Simulation summary

The (1 1 0) surface plane of SrAsH [P21/m] (12.6-Å-thick slab) was studied in r2SCAN, where its surface energy σ equals 0.37 J/m^2.
Within r2SCAN, the (1 1 0) surface plane of AgPt [P4/nmm] (5.9-Å-thick slab) is found to have a surface energy σ of 1.55 J/m^2.
The (0001) surface of Ta2Co3Au2 [R-3m] (6.6 Å film) was studied in HISS (remark: doubtful: it includes the strain energy of another functional's geometry), where its surface energy σ equals 0.09 J/m^2.
Within rev-vdW-DF2, the (1 0 1) surface plane of Au3Ca2Sr [P4/mmm] (10.3-Å-thick slab) (remark: doubtful: it includes the strain energy of another functional's geometry) is found to have a surface energy σ of 0.91 J/m^2.
The (1 0 0) surface plane of InPt2Np2 [P4/mbm] (3.8-Å-thick slab) was studied in PBEsol, where its surface energy σ equals 1.59 J/m^2.
Within HSE06, the (100) surface of YNbSi [P4/nmm] (7.9 Å film) (remark: doubtful: it includes the strain energy of another functional's geometry) is found to have a surface energy σ of 1.87 J/m^2.
Within PET-OMat-S (machine-learned potential), the (110) surface of NbCo2Cu [Fm-3m] (6.1 Å film) is found to have a surface energy σ of 2.18 J/m^2.
The (11-20) surface plane of Pb4SSe2Te [R3m] (10.8-Å-thick slab) was studied in HSE06, where its surface energy σ equals 0.34 J/m^2.